the reaction CH3NH* → CH3* + NH* on Pt(111) by r²SCAN+rVV10//rev-vdW-DF2 (remark: not checked against measurements) -> reaction energy (each species adsorbed separately) -0.39 eV
CF2(ads) → CF(ads) + F(ads) on the Mo(110) surface by RPBE//rev-vdW-DF2 (remark: not checked against measurements) -> reaction energy (each species adsorbed separately) -2.34 eV
amorphous-phase Y2Si2O7, reaction Si-O + HF → Si-F + H-O of one molecule with one Si-O bond, at one 1.61 Å bond picked for a low transition state, with the attacked Si bonded to 4 O, and the leaving O to 1 Si and 2 Y at angles of 88° and 141° to the bond by rev-vdW-DF2 on r²SCAN+rVV10 geometries (remark: the same calculation in r2SCAN+rVV10 missed its lab check on reaction energies; a learned potential made the glass; other bonds change too; the search is unsure in glasses with a metal; the molecule splits at another bond first; the attacked bond doesn't fully break) -> reaction energy (from the free gas and the empty glass, negative if favourable) -0.34 eV
the reaction Al(C2H5)2F* → Al(C2H5)F* + C2H5* on Al-terminated NiAl(100) by optB88-vdW//rev-vdW-DF2 (remark: this method puts whole depositions too far uphill) -> reaction energy (each species adsorbed separately) -0.59 eV
Ge(100)-(2×1) fully covered by OH–Ge–Ge–H dimers, all oriented the same way within the row, etch step (*Ge)2(*GeH)Ge(OH) + HBr(g) → (*Ge)2(*GeH)GeBr + H2O(g) (HBr replacing OH), at the Ge that starts bonded to O at 1.80, Ge at 2.44, Ge at 2.45 and Ge at 2.52 Å, whose 1.80 Å bond breaks, 1.28 nm² cell by r²SCAN+rVV10 (remark: not checked against measurements) -> reaction energy (from the separated reactants to the separated products) -0.81 eV, reaction energy (from the separated reactants to the adsorbed products, before desorption) -1.43 eV, desorption energy of the gaseous product 0.62 eV
amorphous-phase In2O3, reaction In-O + H2S → In-SH + H-O of one molecule with one In-O bond, at one 2.32 Å bond picked for a low product, with the attacked In bonded to 5 O, and the leaving O to 4 In at angles of 90°, 105° and 135° to the bond by r²SCAN on r²SCAN+rVV10 geometries (remark: the same calculation in r2SCAN+rVV10 missed its lab check on reaction energies; a learned potential made the glass; other bonds change too; the search is unsure in glasses with a metal; the molecule falls apart with no barrier; includes a lasting rearrangement of the glass) -> reaction energy (from the free gas and the empty glass, negative if favourable) 1.30 eV
the reaction Si2H6* + F* → SiH3SiH2* + HF* on Si/Ti-terminated C54-TiSi2(131) (axes a < b < c) by RPBE//rev-vdW-DF2 (remark: not checked against measurements; an adsorbate has partly split) -> reaction energy (each species adsorbed separately) 0.88 eV
diamond(111), with one F on each top C atom, etch step (*C)3CF + F(g) → (*C)2CF2 + *C• (F• breaking the C-C back bond), 0.88 nm² cell by HSE06-D3(BJ)//r²SCAN+rVV10 with a CCSD(T) cluster correction (remark: not checked against measurements; its electronic state is in doubt) -> reaction energy (from the separated reactants to the product) 4.94 eV
CH3CH2I* → CH2CH2I* + H* on Ru(0001) precovered with 2.9 CH2CHCH2/nm², 1.02 nm² cell by r²SCAN+rVV10//rev-vdW-DF2 (remark: not checked against measurements; an adsorbed state may be short-lived) -> reaction energy (each species adsorbed separately) 0.14 eV
reaction Al(CH3CH(CH2)CH3)(acac)* → Al(CH3CH(CH2)CH3)* + acac* on Al/Cu-terminated η2-CuAl(001) (axes b < c < a), acac: acetylacetonate by optB88-vdW//rev-vdW-DF2 (remark: this method puts whole depositions too far uphill) -> reaction energy (each species adsorbed separately) 1.29 eV
SiBrI3* → SiI3* + Br* on the Mo/Si-terminated (110) surface of tetragonal MoSi2 by r²SCAN+rVV10//rev-vdW-DF2 (remark: not checked against measurements) -> reaction energy (each species adsorbed separately) -0.69 eV
elementary step SiHI3* + * → SiI3* + H* on Mo5Si3(110) with Si termination by RPBE//rev-vdW-DF2 (remark: not checked against measurements) -> reaction energy (each species adsorbed separately) -0.94 eV
the reaction Al(Me-amd)Cl* → AlCl* + Me-amd* on Al-terminated Ni2Al3(10-11), Me-amd: N,N'-dimethylacetamidinate by optB88-vdW//rev-vdW-DF2 (remark: this method puts whole depositions too far uphill) -> reaction energy (each species adsorbed separately) 0.15 eV
surface reaction Al(CH3)2(ads) + RuCl2(CO)3(ads) → Al(CH3)2Cl(ads) + RuCl(CO)3(ads) on Al/Ru-terminated RuAl(110) by r²SCAN+rVV10//rev-vdW-DF2 (remark: this method puts whole depositions too far uphill; the slab's lower magnetic state isn't used) -> reaction energy (each species adsorbed separately) -0.76 eV
(100) HfF4, ligand transfer F* + SiBr4 → Br* + SiFBr3, which hands Br to a top Hf atom (originally bonded to 6 F), 1.52 nm² cell by rev-vdW-DF2//r²SCAN+rVV10 (remark: not checked against measurements; the product has a lower form) -> reaction energy (from the most strongly bound state found to the separated products) 0.73 eV
reaction Mo(cyclo[CCHCHCHCH])(Cp)* → Mo(Cp)* + cyclo[CCHCHCHCH]* on Mo/N-terminated β-Mo2N(001) by optB88-vdW//rev-vdW-DF2 (remark: this method puts whole depositions too far uphill; an adsorbate's ring lies on the surface, and has nearly left its metal) -> reaction energy (each species adsorbed separately) 0.29 eV
hydroxylated rutile SnO2(110), with 4.7 terminal OH and 4.7 bridging OH per nm², reaction O-H* + O-ZnEt* → (O)2Zn* + C2H6 (later ligand exchange; following O-H* + ZnEt2 → O-ZnEt* + C2H6; the grafted Zn is bonded to one O and one OH of the surface), 1.29 nm² cell by HSE06-D3(BJ)//r²SCAN+rVV10 (remark: not checked against measurements; sensitive to the slab's thickness) -> reaction energy (to the separated products) 0.52 eV, reaction energy (to the adsorbed products, before desorption) 0.05 eV, desorption energy of the gaseous product 0.47 eV
elementary step Zn(C2H5)(dmap)* → Zn(C2H5)* + dmap* over the Ni(111) slab, dmap: 1-dimethylamino-2-propoxide by optB88-vdW//rev-vdW-DF2 (remark: this method puts whole depositions too far uphill) -> reaction energy (each species adsorbed separately) -0.34 eV
bare hexagonal La2O3(0001), etch step *OH + *OH → *O + H2O(g) (H2O forming from OH and a neighbouring OH; once the site has reacted with 2 HBr), 1.20 nm² cell by r²SCAN+rVV10 (remark: not checked against measurements; the initial surface may have a lower form) -> reaction energy (to the separated products) 1.60 eV
hydrogen-covered (000-1) surface of 4H-SiC, reaction Cl(g) + H* → HCl(g) (abstraction by a radical) at a surface C atom, 0.98 nm² cell by r²SCAN+rVV10 (remark: not checked against measurements) -> reaction energy (from the separated reactants to the separated products) -0.19 eV
hydroxylated α-cristobalite SiO2(101) with 4.9 single silanols per nm², etch step (*O)2(*S)SiF + HF(g) + NH3(g) → (*O)(*S)SiF2 + *OH + NH3(g) (HF breaking the Si-O back bond, with NH3 as the proton's relay; S in place of one of the site's O neighbours), 1.63 nm² cell by HSE06-D3(BJ)//r²SCAN+rVV10 (remark: not checked against measurements; the product is barely a minimum) -> reaction energy (from the separated reactants to the adsorbed products, before desorption) -0.37 eV
borophosphosilicate glass (BPSG) with 3 B and 2 P atoms per 14 Si atoms (Si28B6P4O75 cell), reaction B-O + HBr → B-Br + H-O of one molecule with one B-O bond, lowest found in a search over such bonds by rev-vdW-DF2 on r²SCAN+rVV10 geometries (remark: the same calculation in r2SCAN+rVV10 missed its lab check on reaction energies; the glass is a bond-switching model; the attacked bond doesn't fully break) -> reaction energy (from the free gas and the empty glass, negative if favourable) -0.21 eV
Al(acac)* → Al* + acac* on the Rh(100) surface, acac: acetylacetonate by rev-vdW-DF2 (remark: this method puts whole depositions too far uphill) -> reaction energy (each species adsorbed separately) 0.55 eV
the reaction SiH3CH3* → SiH2CH3* + H* on Si-terminated NbSi2(10-12) precovered with 7.8 CH3O per nm², 1.53 nm² cell by r²SCAN+rVV10//rev-vdW-DF2 (remark: not checked against measurements; the surface itself rearranges; an adsorbed state may be short-lived) -> reaction energy (each species adsorbed separately) 0.36 eV
CH3CH2I(ads) → C2H5(ads) + I(ads) on Ir(111) at a Cl precoverage of 7.8 nm⁻², 1.03 nm² cell by rev-vdW-DF2 (remark: not checked against measurements; the layer rearranges into a higher form than its reference, and a lower one may exist; the search may have missed a lower arrangement of the layer) -> reaction energy (each species adsorbed separately) -0.18 eV
bare (010) surface of β-Ga2O3, etch step HCl(g) → Cl (on 2 Ga) + H (on 1 O) (HCl splitting its H-Cl bond, starting over Ga and O), 1.37 nm² cell by rev-vdW-DF2//r²SCAN+rVV10 (remark: not checked against measurements; the surface is metastable, as it has a lower form) -> reaction energy (from the separated reactants to the product) -2.23 eV, energy of the same dissociation (from the separated reactants to its lowest product found, which may be bonded otherwise than in the equation) -2.46 eV
Si(100)(2×1)-Cl, one Cl atop each dimer atom, etch step (*Si)2(*SiCl)SiCl + Cl(g) → Si-Cl-Si, with the radical bridging the two atoms whose bond has parted (Cl• breaking the Si-Si dimer bond; doped with P; P in place of a subsurface Si, two bonds from the site), 1.18 nm² cell by RPBE//r²SCAN+rVV10 (remark: not checked against measurements; a structure isn't fully relaxed; without the halogen atom's spin-orbit coupling) -> reaction energy (from the separated reactants to the product) -0.40 eV
GaF3(01-12) slab at its fivefold-coordinated site, ligand transfer F* + BCl3 → Cl* + BFCl2, which hands Cl to a top Ga atom (originally bonded to 5 F), 2.01 nm² cell by HSE06-D3(BJ)//r²SCAN+rVV10 (remark: not checked against measurements; the ligand ends on another atom) -> reaction energy (from the most strongly bound state found to the separated products) 1.09 eV
the reaction Zr(CH3)(Cp)* → Zr(Cp)* + CH3* on Al-terminated D023-ZrAl3(110) by r²SCAN+rVV10//rev-vdW-DF2 (remark: this method puts whole depositions too far uphill) -> reaction energy (each species adsorbed separately) 0.01 eV
Ge-terminated Si(001)-(2×1), clean apart from the reaction site, with Ge as the top atomic layer, reaction Si2H5* → SiH(SiH3)* + H* (decomposition of an adsorbed fragment; the group's H moves to a surface Ge atom that is two bonds from its site, and its Si atom bonds to a surface Ge atom that is two bonds from its site) at the two atoms of one dimer (Ge-Si2H5 and Ge-H), 2.36 nm² cell by HSE06-D3(BJ)//r²SCAN+rVV10 (remark: not checked against measurements; the reference surface relaxed to a lower form) -> reaction energy (to the product, at the best site found) -0.14 eV
reaction Ta(HN(CH3)2)(N(CH3)2)4(NH)* → Ta(N(CH3)2)4(NH)* + HN(CH3)2* on N-terminated ε-TaN(10-11) by r²SCAN+rVV10//rev-vdW-DF2 (remark: this method puts whole depositions too far uphill) -> reaction energy (each species adsorbed separately) -3.20 eV
otherwise uncovered (10-10) GaN at a lateral lattice strain of −1.5%, reaction H* + H* → H2(g) (recombinative desorption) at two bonded surface atoms (Ga-H and N-H), 1.28 nm² cell by RPBE//r²SCAN+rVV10 (remark: not checked against measurements) -> reaction energy (to the separated products) 1.60 eV, reaction energy (to the adsorbed products, before desorption) 1.65 eV, desorption energy of the gaseous product -0.05 eV